Computed values

At the r2SCAN level, tetragonal ErPdPt2 (space group P4/mmm) shows a volume of 16.8 Å³ per atom.

At the PBE level, monoclinic Rb2OsO4 (space group C2/m) shows a density of 4.69 g/cm³, an energy above competing phases of -22 meV/atom and a cohesive energy of 4.61 eV/atom.

According to r2SCAN, SiBN2H (space group P21) has a formation energy of -0.94 eV per atom.

According to PBE, tetragonal CrO2 (space group I4/m) has a net magnetic moment of 0.67 μB per atom. As measured, CrO2 (rutile, P42/mnm) has a saturation moment per atom of 0.67 μB (magnetization).

At the r2SCAN level, orthorhombic BeGeN2 (space group Pna2_1) shows a density of 4.96 g/cm³, an energy above competing phases of -161 meV/atom and a cohesive energy of 5.08 eV/atom.

According to r2SCAN+U, Mg4Co2PtO8 (space group I4/mmm) has a volume of 10.2 Å³ per atom.

At the HSE06 level, orthorhombic LuRhSe3 (space group Pnma) shows a calculated band gap of 0.92 eV.

According to r2SCAN, triclinic Cr4O11 (space group P1) (element: Li) has a mean voltage of filling it with Li of 4.58 V and a capacity on filling it with Li of 69 mAh/g.

According to r2SCAN, hexagonal TiW2MoC4 (space group P6_3/mmc) has a formation energy of -0.40 eV per atom.

At the r2SCAN level, GdCoSi2 (space group Cmcm) shows a density of 6.92 g/cm³, an energy above competing phases of 5 meV/atom, a cohesive energy of 5.24 eV/atom and a states at Fermi level of 0.41 per eV per atom.

According to PBE, Cs3CuF6 (space group C2/m) has a density of 4.44 g/cm³, an energy above competing phases of -12 meV/atom and a cohesive energy of 3.54 eV/atom.

At the derived from G0W0@HSE06 level, cubic SnNH (space group P2_13) (start: HSE06) shows a widening of HSE06's gap by G0W0 of 0.41 eV.

According to r2SCAN, tetragonal Co5N (space group I4/m) has a density of 8.46 g/cm³, an energy above competing phases of 117 meV/atom, a cohesive energy of 4.62 eV/atom and a states at Fermi level of 0.42 per eV per atom.

At the r2SCAN+rVV10 level, K2MnSnTe4 (space group I-42m) shows a net magnetic moment of 0.00 μB per atom.

At the r2SCAN level, orthorhombic VReB2 (space group Amm2) shows a volume of 9.4 Å³ per atom.

According to HSE06, tetragonal SrSmAlO4 (space group I4mm) (remark: 4f levels left out) has a calculated least direct gap of 5.22 eV.